Simulation summary

r2SCAN0 run on Ge6SnSi3C6 (Pm, No. 6), -1% (001) biaxial strain finished: computed Eg = 1.7 eV